First-principles data

hafnium tin sulfide HfSnS4 in Cmmm, No. 65, -2.4% biaxial strain in the (001) plane, other dimensions held | DFT-PBE | calculated band gap 0.0 eV
MnSiN2 in Cm, No. 8 | DFT-PBEsol | lattice constant a 4.926 Å | lattice constant b 2.830 Å | lattice constant c 5.427 Å | density 4.875 g/cm³ | mean distance to the nearest neighbour 1.774 Å | β of the conventional cell 90.14 ° [experiment: MnSiN2 (β-NaFeO2 type, Pna21): density = 4.22 g/cm³ (directly measured, not X-ray)]
titanium vanadium oxide Ti3VO8 in C222, No. 21, -3% uniaxial strain along [100] | DFT-PBEsol (remark: doubtful) | density of states within about 0.4 eV of the Fermi level 0.279 states/eV per atom | spin polarisation near the Fermi level 86.67 %
silver gold sulfide AgAuS in Cmcm, No. 63 | rSCAN | mean electron effective mass 0.12 electron masses
lithium niobium bismuth oxide Li2NbBiO6 in R3, No. 146 | r2SCAN+rVV10 | calculated band gap 1.9 eV
zirconium cobalt iridium antimonide Zr4CoIr3Sb4 in P-43m, No. 215 | DFT-PBEsol | bulk modulus 160 GPa
GePb2C2 in R3m, No. 160, at 1.5 GPa | r2SCAN+SOC | density of states within about 0.2 eV of the Fermi level 0.321 states/eV per atom
HgMgS2 in P3m1 | DFT-PBE | volume 25 Å³ per atom